{"compound": "monoclinic CaSr6Ba2", "space_group": "C2/m", "system": "(100) facet, 12.6 Å thick layer", "method": "r2SCAN+SOC", "remark": "doubtful: it includes the strain energy of another functional's geometry", "surface energy [J/m²]": 0.43}
{"compound": "orthorhombic lead dioxide (PbO2)", "space_group": "Pnma", "system": "(100) facet, 12.2 Å thick layer", "method": "WC", "surface energy [J/m²]": 0.60}